Calculated properties

r²SCAN+SOC gives Ga<sub>2</sub>Rh<sub>4</sub>CoCr [P4/mmm, No. 123] an orbital moments (spins along c, Cr) of 0.003 μB and an orbital moments (spins along a, Cr) of 0.006 μB.
r²SCAN with HSE06 band edges gives O on the N site (ON) in Al<sub>17</sub>O<sub>21</sub>N<sub>3</sub> [P1, No. 1] (1a position (0.86, 0.09, 0.84), optimal growth conditions for forming this defect) (remark: further charges may be stable) a formation energy with Fermi level in mid gap of -1.16 eV.
r²SCAN+rVV10 gives InY<sub>3</sub>Se [Pnma, No. 62] a nearest neighbours (Y–Se) of 2.76 Å and a nearest neighbours (Y–In) of 3.21 Å.
DFT-r2SCAN gives AuSr [Cmcm, No. 63] a field gradient Vzz (Au) of 12.6 ×10²¹ V/m² and a field gradient's asymmetry (Au) of 0.57.